CdPb4S5 (space group Immm) / DFT-PBEsol / formation energy from the elements: -0.55 eV/atom
In3Al4As7 (space group Cm), neutral As vacancy (site 4 of 7), 42-atom cell / r2SCAN+rVV10 (remark: doubtful: a missing or small moment may come from starting with too little spin, or none) / calculated highest occupied to lowest unoccupied eigenvalue gap: 0.000 eV
B2NiRu2 (space group P4/mbm), neutral Ru vacancy, relative to the pure elements, supercell of 40 atoms / DFT-r2SCAN / energy of formation: 1.37 eV
BiIn2P (space group I-42d) / BEEF-vdW / calculated highest occupied to lowest unoccupied eigenvalue gap: 0.000 eV
GaMn2Mo(110) slab (space group Fm-3m), film thickness 6.2 Å / MACE-MPA-0 (machine-learned potential) / surface energy: 2.10 J/m2
AuCa2Pt4Sn3 (space group P-4m2), neutral Ca antisite on the Sn site (5-fold site), 30-atom supercell / WC / density of electronic states g(E) within roughly 0.4 eV on either side of the Fermi level: 0.418 states/eV per atom
Y2IrNi (space group P21/m), (100) surface, 5.2 Å film / PET-OMat-S (machine-learned potential) / surface energy: 0.81 J/m2
RbFeS2 (space group Immm), Ni substituting for Fe, 1 in 8 / DFT-r2SCAN / M_tot per cell: 2 Bohr magnetons / largest on-site spin moment: 3.320 Bohr magnetons
GaMgPd(010) slab (space group Pnma), film thickness 8.3 Å / DFT-PBEsol / E_vac − E_F: 4.20 eV
Cd3Se3TeZn (space group Pm), Hg dopant on a Zn site, 1 out of 4 / DFT-r2SCAN / substitutional energy: 1.03 eV
CdGe2Mn2Re (space group Cccm) / optB86b-vdW / magnetic moment per atom: 0.99 Bohr magnetons per atom
MnHg3Se4 (space group P-43m), Au substituting for Mn, 1 in 4 / PBEsol+DMFT / maximum dynamically screened moment of a d shell in the paramagnetic state: 4.488 Bohr magnetons / largest unscreened (instantaneous) d-shell local moment: 4.533 Bohr magnetons
Mg6ZnGa (space group C2/m) / DFT-r2SCAN / density of electronic states g(E) within roughly 0.4 eV on either side of the Fermi level: 0.361 states/eV per atom
O8Rb (space group P4/mmm), neutral Rb vacancy, 36-atom supercell / HSE06+D3(BJ) / density of electronic states g(E) within roughly 0.4 eV on either side of the Fermi level: 0.271 states/eV per atom
CuF6Sb (space group P-31c), Cd dopant on a Cu site, 1 out of 6 / DFT-r2SCAN / density of electronic states g(E) within roughly 0.4 eV on either side of the Fermi level: 0.151 states/eV per atom
BiLiSr(100) slab (space group P4/nmm), film thickness 9.6 Å / PBEsol+D3(BJ) (remark: doubtful: it includes the strain energy of another functional's geometry) / surface energy: 1.03 J/m2
Cd4MgS2Se3 (space group Cm), neutral S vacancy (next to 4 Cd), relative to the pure elements, supercell of 30 atoms / DFT-HSE06 / energy of formation: 3.06 eV
HfLa2 (space group Immm) / DFT-PBEsol / cell volume per atom: 28.4 Å^3/atom
MnNiSn (space group F-43m) / DFT-HSE06 / magnetic moment per atom: 1.35 Bohr magnetons per atom
Ge4Nb3TaY2 (space group C222) / DFT-PBEsol (remark: doubtful: it relaxed to a cell whose proportions differ from the given one's by over 8%) / density of electronic states g(E) within roughly 0.4 eV on either side of the Fermi level: 0.330 states/eV per atom / energy relative to the composition-weighted average of YTa2Ge2 and YNb2Ge2 in their I4/mmm forms: -0.047 meV atom⁻¹
Mg2RhAl3 (space group P63/mmc), (10-10) surface, 13.6 Å film / DFT-PBEsol / surface energy: 1.02 J/m2
Hf6N8NbZr (space group P3m1), C dopant on a N site (site 7 of 8), x_C = 12.5% / DFT-PBEsol / density of electronic states g(E) within roughly 0.4 eV on either side of the Fermi level: 0.255 states/eV per atom
Ga6LaSc (space group P4/mmm) / r2SCAN-L / density of electronic states g(E) within roughly 0.4 eV on either side of the Fermi level: 0.439 states/eV per atom
HfMoZr(100) slab (space group I4mm), film thickness 5.0 Å / SG4 (remark: doubtful: it includes the strain energy of another functional's geometry) / surface energy: 2.09 J/m2